formula; method; remark; result
amorphous Ti0.6Hf0.4O1.71N0.19 on 4H-SiC; r2SCAN with hybrid band edges; a learned potential made the glass; VBO (barrier for holes) 1.53 eV
film of orthorhombic zirconium pentatelluride (021) on cubic indium antimonide (110); r2SCAN+rVV10; -; "shortest film–substrate distance 2.74 Å; dipole potential step across the interface 0.596 eV"
rhombohedral NaInSe2(10-14) grown on cubic calcium sulfide (100); r2SCAN+rVV10 with HSE06 band edges; -; "valence-band offset (film minus the substrate) 0.643 eV; conduction-band offset (film minus the substrate) -0.971 eV"
scandium oxybromide/SiH bilayer; HSE06 with r2SCAN's spin-orbit shift; -; "calculated energy gap of the bottom layer 2.91 eV; calculated energy gap of the top layer 4.83 eV"
film of orthorhombic scandium monosilicide (111) on tetragonal copper zinc germanium sulfide (001); r2SCAN+rVV10; -; "shortest film–substrate distance 2.23 Å; dipole potential step across the interface -0.190 eV"
platinum disulfide/tin disulfide bilayer; r2SCAN+rVV10; -; "interlayer binding energy 13.4 meV/Å^2; d_interlayer 3.38 Å; interlayer dipole step 0.0569 eV"
rhombohedral zinc metastannate (11-20) grown on perovskite gadolinium orthogallate (001); r2SCAN+rVV10 with HSE06 band edges; 4f levels left out; "valence-band offset (film minus the substrate) 0.214 eV; conduction-band offset (film minus the substrate) -2.46 eV"
hexagonal boron nitride (0001) grown on tetragonal Cs2HgO2(001); r2SCAN+rVV10 with HSE06 band edges; -; "valence-band offset (film minus the substrate) -2.88 eV; conduction-band offset (film minus the substrate) -0.774 eV"
hexagonal copper scandium oxide (10-10) covered by delafossite PtCoO2(01-12); r2SCAN+rVV10 with HSE06 band edges; this method failed a lab check: a barrier's change between two metals on one substrate; "n-type barrier height 2.19 eV; p-type barrier height 1.46 eV"
Fd-3m C(100) on Fm-3m AgCl(100); r2SCAN+rVV10; -; "work of separation W_sep 1.71 J m⁻²; shortest film–substrate distance 1.81 Å"
film of rhombohedral lithium cobalt oxide (0001) on layered lithium niobite (0001); r2SCAN+rVV10; -; "work of separation W_sep 2.64 J m⁻²; shortest film–substrate distance 2.10 Å; dipole potential step across the interface -0.156 eV"
cubic zirconia(110) grown on cubic MgRh2O4(110); r2SCAN+rVV10 with HSE06 band edges; -; "valence-band offset (film minus the substrate) -1.68 eV; conduction-band offset (film minus the substrate) 0.199 eV"
film of rutile ruthenium dioxide (110) on trigonal platinum diselenide (0001); r2SCAN+rVV10; -; "work of separation W_sep 0.613 J m⁻²; shortest film–substrate distance 1.79 Å; contact potential 0.612 eV"
Al3Sb on amorphous Al2O3; r²SCAN; "a learned potential made the glass; this method failed a lab check: effective work function on HfO₂"; Φm,eff 3.77 eV
I4/mcm Fe2B(001) on Pm-3m TbZn(110), fit 2; r2SCAN+rVV10; -; "work of separation W_sep 3.37 J m⁻²; shortest film–substrate distance 2.15 Å; contact potential 1.78 eV"
film of tetragonal Ba2ZrO4(110) on orthorhombic disilicon dinitride oxide (110); r2SCAN+rVV10; -; "work of separation W_sep 1.89 J m⁻²; shortest film–substrate distance 1.62 Å; dipole potential step across the interface -1.07 eV"
monoclinic InGa3N4(010) [wurtzite (11-20)] grown on orthorhombic phosphorus(010); r2SCAN+rVV10 with HSE06 band edges; -; "valence-band offset (film minus the substrate) -1.61 eV; conduction-band offset (film minus the substrate) 0.181 eV"
Y0.5Bi0.5ScO3/KNb0.5Sb0.5O3 heterojunction, strained to K0.5Ag0.5NbO3 (001); a dielectric-dependent hybrid with spin–orbit coupling; -; "valence-band offset (first layer minus the second layer) 1.21 eV; calculated energy gap of the first layer 4.19 eV; calculated energy gap of the second layer 4.63 eV"
film of bcc sodium(110) on cubic Cu3Au(111), coincidence cell 3; r2SCAN+rVV10; -; "work of separation W_sep 1.48 J m⁻²; shortest film–substrate distance 2.67 Å; contact potential -2.05 eV"
film of monoclinic yttrium oxyorthogermanate (110) on tetragonal hafnium oxide (001); r2SCAN+rVV10; -; "work of separation W_sep 1.84 J m⁻²; shortest film–substrate distance 1.76 Å; dipole potential step across the interface -0.762 eV"
film of WC-type molybdenum phosphide (10-10) on orthorhombic antimony trisulfide (100); r2SCAN+rVV10; -; "shortest film–substrate distance 2.20 Å; dipole potential step across the interface 0.945 eV"
film of cubic cesium bromide (110) on hexagonal cadmium sulfide (11-20); r2SCAN+rVV10; -; "work of separation W_sep 0.285 J m⁻²; shortest film–substrate distance 2.83 Å; dipole potential step across the interface -1.20 eV"
Fm-3m TiN(100) on Pnma SrSnO3(010); r2SCAN+rVV10 with HSE06 band edges; this method failed a lab check: a barrier's change between two metals on one substrate; "n-type barrier height -0.572 eV; p-type barrier height 4.15 eV"
cubic Ca3SnO(110) grown on cubic rubidium oxide (110), coincidence cell 3; r2SCAN+rVV10 with HSE06 band edges; -; "valence-band offset (film minus the substrate) 2.85 eV; conduction-band offset (film minus the substrate) 0.348 eV"